Calculated properties

crystal	system	theory	remark	thermochemical threshold energy at 0 K [eV]
gas-phase dissociative ionization e⁻ + SiI(NMe2) → SiI + NMe2⁺ (rearranged) + 2 e⁻	-	CCSD(T)//ωB97X-D3(BJ)	not checked against measurements	9.67
gas-phase dissociative ionization e⁻ + PMe2(NEtMe) → PMe(NEtMe) + CH3⁺ + 2 e⁻	-	PBE0-D3(BJ)//ωB97X-D3(BJ)	not checked against measurements	12.85
gas-phase dissociative electron attachment e⁻ + NiF(iPr-amd) → NiF⁻ + iPr-amd	iPr-amd: N,N'-diisopropylacetamidinato	ωB97M-V//ωB97X-D3(BJ)	not checked against measurements; a ground state's spin is unsure; an electronic state is unsure	2.41
the gas-phase dissociative electron attachment e⁻ + Zr(OMe)3(OSiMe3) → Zr(OMe)3⁻ + OSiMe3	-	r²SCAN-D4//ωB97X-D3(BJ)	not checked against measurements	5.29
gas-phase dissociative electron attachment e⁻ + SbCl3(NHMe2) → SbCl2(NHMe2)⁻ + Cl	-	B2GP-PLYP-D3(BJ)//ωB97X-D3(BJ)	not checked against measurements	1.62
the gas-phase dissociative electron attachment e⁻ + Co(MeCp)(C4H6) → Co(C4H6)⁻ + MeCp	ligand: butadiene	r²SCAN-D4//ωB97X-D3(BJ)	not checked against measurements; the double hybrid and the other functionals disagree; a ground state's spin is unsure	3.72
the gas-phase ion-pair formation e⁻ + Te(NHMe)(NEtMe) → Te(NEtMe)⁻ + NHMe⁺ (rearranged) + e⁻	-	PBE0-D3(BJ)//ωB97X-D3(BJ)	not checked against measurements	6.42
gas-phase dissociative ionization e⁻ + GeH(NMe2)2 → GeH(NMe2) + NMe2⁺ (rearranged) + 2 e⁻	-	B2GP-PLYP-D3(BJ)//ωB97X-D3(BJ)	not checked against measurements	7.03